Computed values

DFT-r2SCAN run on monoclinic VZn13 (No. 12) finished: V 3d PDOS per atom integrated over occupied states = 4.6, barycentre of the filled part of the V 3d band referenced to the Fermi energy = -1.33 eV, Zn 3d PDOS per atom integrated over occupied states = 10, barycentre of the filled part of the Zn 3d band referenced to the Fermi energy = -7.65 eV
DFT-r2SCAN run on rhombohedral CoNiCu2 (No. 160) finished: Co 3d PDOS per atom integrated over occupied states = 7.7, barycentre of the filled part of the Co 3d band referenced to the Fermi energy = -2.90 eV, Ni 3d PDOS per atom integrated over occupied states = 8.8, barycentre of the filled part of the Ni 3d band referenced to the Fermi energy = -2.18 eV, Cu 3d PDOS per atom integrated over occupied states = 9.8, barycentre of the filled part of the Cu 3d band referenced to the Fermi energy = -3.11 eV
DFT-r2SCAN run on hexagonal Zr3PtAu2Al3 (No. 189) finished: Zr 4d PDOS per atom integrated over occupied states = 3.0, barycentre of the filled part of the Zr 4d band referenced to the Fermi energy = -2.30 eV, Pt 5d PDOS per atom integrated over occupied states = 8.9, barycentre of the filled part of the Pt 5d band referenced to the Fermi energy = -4.55 eV, Au 5d PDOS per atom integrated over occupied states = 9.4, barycentre of the filled part of the Au 5d band referenced to the Fermi energy = -5.70 eV
DFT-r2SCAN run on trigonal RbSbSeO6 (No. 149) finished: Rb 4p PDOS per atom integrated over occupied states = 6.0, barycentre of the filled part of the Rb 4p band referenced to the valence band edge Ev = -7.63 eV, Sb 5s PDOS per atom integrated over occupied states = 0.8, barycentre of the filled part of the Sb 5s band referenced to the valence band edge Ev = -7.74 eV, Sb 5p PDOS per atom integrated over occupied states = 1.1, barycentre of the filled part of the Sb 5p band referenced to the valence band edge Ev = -4.22 eV
DFT-r2SCAN run on cubic ZrRhIrSn (No. 216) finished: Zr 4d PDOS per atom integrated over occupied states = 2.9, barycentre of the filled part of the Zr 4d band referenced to the Fermi energy = -3.64 eV, Rh 4d PDOS per atom integrated over occupied states = 8.5, barycentre of the filled part of the Rh 4d band referenced to the Fermi energy = -3.03 eV, Ir 5d PDOS per atom integrated over occupied states = 8.1, barycentre of the filled part of the Ir 5d band referenced to the Fermi energy = -3.42 eV
r2SCAN+rVV10 run on rhombohedral La8NSe4S3 (No. 166) finished: Se 4p PDOS per atom integrated over occupied states = 4.5, barycentre of the filled part of the Se 4p band referenced to the Fermi energy = -4.11 eV, S 3p PDOS per atom integrated over occupied states = 4.4, barycentre of the filled part of the S 3p band referenced to the Fermi energy = -4.69 eV
DFT-r2SCAN run on CaMg2OsH8 (P-3m1) finished: Os 5d PDOS per atom integrated over occupied states = 7.7, barycentre of the filled part of the Os 5d band referenced to the valence band edge Ev = -1.76 eV, H 1s PDOS per atom integrated over occupied states = 1.4, barycentre of the filled part of the H 1s band referenced to the valence band edge Ev = -3.13 eV
r2SCAN+rVV10 run on C10H8CdClN3O2 (P-1) finished: N 2p PDOS per atom integrated over occupied states = 3.3, barycentre of the filled part of the N 2p band referenced to the valence band edge Ev = -4.72 eV, H 1s PDOS per atom integrated over occupied states = 0.7, barycentre of the filled part of the H 1s band referenced to the valence band edge Ev = -5.99 eV, Cl 3p PDOS per atom integrated over occupied states = 5.7, barycentre of the filled part of the Cl 3p band referenced to the valence band edge Ev = -1.81 eV